Calculated properties

rock-salt HfC (No. 225) (biaxial ε∥ = +3%, (111) plane) was studied in HISS+SOC, where its volume per atom equals 13 A^3/atom.
Within SCAN+rVV10, In2ScLuN4 (No. 166) is found to have a volume per atom of 12 A^3/atom.
Within DFT (r2SCAN), Cs3SO4F (No. 215) is found to have a volume per atom of 23 A^3/atom.
Within PET-OMat-S (machine-learned potential), PbS2 (No. 227) is found to have a volume per atom of 27 A^3/atom.
Within OFR2, SnZnAuRu (No. 216) is found to have a volume per atom of 16 A^3/atom.
TiTaN2 (No. 51) was studied in DFT-PBEsol, where its volume per atom equals 10 A^3/atom.
Within DFT-PBEsol, ZnNi2Ge (No. 123) is found to have a volume per atom of 12 A^3/atom.
ScInAl2N4 (P-4m2) (at 10 GPa) was studied in PET-OMat-S+D3(BJ) (machine-learned potential), where its volume per atom equals 12 A^3/atom.